Simulation summary

ZnSiCl6 in R-3 by PBEsol+D3 => mean electron mass 0.50 electron masses
Be2Zn3S4Se in R3m, +0.8% axial strain in the [11-20] direction by DFT-r2SCAN => mean electron mass 0.43 electron masses
InBN2 in C2/m by DFT-r2SCAN (remark: doubtful: the gap is so narrow that the bands may be inverted) => mean electron mass 0.20 electron masses
ordered AlP0.4As0.6 in R3m, (0001) plane strained biaxially by +0.5% by PBE+D3(BJ) => mean electron mass 0.35 electron masses